Within RPBE, double perovskite Cs2NaFeCl6 (space group Fm-3m) is found to have a frequency of the highest optical mode at Γ with LO–TO splitting of 248 cm^-1.
Within r²SCAN+D4, T′-Nd2CuO4 (space group I4/mmm) (remark: with HSE06's ε∞) is found to have a frequency of the highest optical mode at Γ with LO–TO splitting of 627 cm^-1.
URu2Si2 (space group I4/mmm) was studied in r²SCAN+D3 (remark: the same as without the splitting, since it is a metal in r²SCAN+D3), where its frequency of the highest optical mode at Γ with LO–TO splitting equals 432 cm^-1.
rock-salt NaF was studied in r²SCAN+rVV10, where its frequency of the highest optical mode at Γ with LO–TO splitting equals 428 cm^-1 and its longitudinal-optical (LO) phonon frequency at the Brillouin zone center equals 428 cm^-1. When it is measured, the zone-centre LO phonon is 422 cm⁻¹ (single crystal).
Within DFT (LDA), zinc-blende CuCl (space group F-43m) is found to have a frequency of the highest optical mode at Γ with LO–TO splitting of 217 cm^-1 and a longitudinal-optical (LO) phonon frequency at the Brillouin zone center of 217 cm^-1. Experiment gives it a zone-centre LO phonon of 217 cm⁻¹ (single crystal).
Within r²SCAN+D3, B1 AgBr is found to have a frequency of the highest optical mode at Γ with LO–TO splitting of 132 cm^-1 and a longitudinal-optical (LO) phonon frequency at the Brillouin zone center of 132 cm^-1. As measured, AgBr (Fm-3m) has a zone-centre LO phonon of 17 meV (low temperature).
LaVO4 (space group P2_1/c) was studied in revPBE+D3, where its frequency of the highest optical mode at Γ with LO–TO splitting equals 915 cm^-1.
Within PBEsol+U, on the crystal relaxed again in that, rock-salt CoO (space group Fm-3m) is found to have a frequency of the highest optical mode at Γ with LO–TO splitting of 530 cm^-1 and a longitudinal-optical (LO) phonon frequency at the Brillouin zone center of 530 cm^-1. Experiment gives it a zone-centre LO phonon of 552 cm⁻¹ (rock-salt, 298 K, IR reflectance).
ilmenite CoTiO3 was studied in r²SCAN+rVV10 (remark: with HSE06's ε∞), where its frequency of the highest optical mode at Γ with LO–TO splitting equals 781 cm^-1.
γ-CuBr was studied in r²SCANh, where its frequency of the highest optical mode at Γ with LO–TO splitting equals 161 cm^-1 and its longitudinal-optical (LO) phonon frequency at the Brillouin zone center equals 161 cm^-1. Experiment gives it a zone-centre LO phonon of 170 cm⁻¹ (zincblende, 40 K).
tetragonal Na3PS4 was studied in r²SCANh, where its frequency of the highest optical mode at Γ with LO–TO splitting equals 574 cm^-1.
diamond-cubic Ge (space group Fd-3m) was studied in HSEsol, where its frequency of the highest optical mode at Γ with LO–TO splitting equals 307 cm^-1. In experiments on it, the zone-centre LO phonon is 301 cm⁻¹ (300 K).
Ti3GeC2 MAX phase was studied in DFT-r2SCAN (remark: the same as without the splitting, since it is a metal in r²SCAN), where its frequency of the highest optical mode at Γ with LO–TO splitting equals 676 cm^-1.
BN (space group F-43m) was studied in r²SCAN+D3, where its frequency of the highest optical mode at Γ with LO–TO splitting equals 1310 cm^-1 and its longitudinal-optical (LO) phonon frequency at the Brillouin zone center equals 1310 cm^-1. Experiment gives it a zone-centre LO phonon of 1306 cm⁻¹ (cubic, 298 K, Raman scattering).
Within RPBE, chalcopyrite ZnGeP2 (space group I-42d) is found to have a frequency of the highest optical mode at Γ with LO–TO splitting of 372 cm^-1.
spinel LiTi2O4 (space group Fd-3m) was studied in PBE+D3 (remark: the same as without the splitting, since it is a metal in PBE+D3), where its frequency of the highest optical mode at Γ with LO–TO splitting equals 629 cm^-1.